Simulation summary

* matlockite-type PbFI: LDA (VWN) computed electronic band gap 1.6 eV
* La2 O7 Ti2(110) surface in C2/m, monoclinic, 11.6 Å thick layer: PBEsol computed electronic band gap 4.0 eV; vs observed: bulk La2 O7 Ti2 (monoclinic perovskite, P21): band gap 3.8 eV
* C4 Ta2 Ti1 W1(100) surface in I-4m2, tetragonal, 8.8 Å thick layer: HSE06 computed electronic band gap 0.0 eV
* Ni1 O6 V2(001) surface in C2/c, monoclinic, 8.0 Å thick layer: r2SCAN+rVV10 computed electronic band gap 1.8 eV